NbZr$_2$HfN$_4$ in R$\bar{3}$m, (11$\bar{2}$0) facet, 4.8 Å thick layer | r²SCAN+SOC | WF 3.34 eV
Ag$_4$YLa$_5$ in P4/mmm | PET-MAD-S 1.6 (machine-learned potential) | volume 29.0 A^3/atom
PtTi$_{10}$Sb$_5$ in I422, neutral titanium monovacancy ($\mathrm{V_{Ti}}$) (15-fold site), calculated in a cell of 32 atoms | r2SCAN meta-GGA | DOS within ~0.4 eV of E$_F$ 0.895 states/eV per atom
Mg$_3$S$_2$Te in Cm | r2SCAN meta-GGA | hole eff. mass (directional harmonic avg.) 0.651 m_0